DFT results

crystal & method & remark & result \\
\hline
Cmc21 Bi2GeO5(100) on I4mm BaSrTi2O6(110) [perovskite (100)] & r2SCAN+rVV10 with HSE06 band edges & - & valence offset (film less substrate) -0.44 eV \\
crystalline rhenium/a-HfSiO$_{4}$ interface, with 7 O/nm² at the interface & r2SCAN with HSE06 band edges & a learned potential made the glass; doubtful & hole barrier 3.883 eV \\
cubic hafnium nitride (100)/orthorhombic SrSn(111) & r2SCAN+rVV10 & - & work of separation 1.09 J/m²; shortest distance across 2.81 Å; contact potential -1.22 eV \\
Pt$_{7}$Cu on a silicon(110) substrate & r²SCAN & - & interface energy -2.96 J/m² \\
TiZn$_{3}$ on an aluminum nitride (000$\bar{1}$) substrate & r2SCAN with HSE06 band edges & this method failed its lab check & electron barrier 2.26 eV; hole barrier 3.35 eV \\
crystalline Rh$_{3}$Cd/a-HfO$_{2}$ interface, with 4.5 O/nm² at the interface & r²SCAN & a learned potential made the glass & work function of the parted electrode 5.787 eV; unrelaxed work of separation 2.114 J/m² \\
crystalline TiZrN$_{2}$/a-ZrO$_{2}$ interface, with 2 O/nm² at the interface & r²SCAN & a learned potential made the glass & work function of the parted electrode 4.848 eV; unrelaxed work of separation 4.127 J/m² \\
vertical SiH/copper tungsten sulfide heterostructure of monolayers & HSE06 with r2SCAN's spin-orbit shift & - & computed lower sheet's gap 2.485 eV; computed upper sheet's gap 2.907 eV \\